Compound, Symmetry, Case, Theory, Remark, Result
In2CuPd5, #55, "Ag_Cu defect, 1 out of 4", SG4, -, density of states within about 0.4 eV of the Fermi level 0.451 states/eV per atom
L12 Pt3Fe, -, "Rh_Fe defect, 1 out of 8", r2SCAN, not the ground state; doubtful, density of states within about 0.4 eV of the Fermi level 0.830 states/eV per atom; spin polarisation near the Fermi level -19.83 %; net spin moment of the cell 32.11 μB; largest spin moment on one atom 3.602 μB
Sn2ZrHf2Se10, #2, -, r2SCAN+D3(BJ), -, density of states within about 0.4 eV of the Fermi level 0.198 states/eV per atom
GaZn3Ca2Ge4, #21, -, r2SCAN+SOC, -, density of states within about 0.4 eV of the Fermi level 0.198 states/eV per atom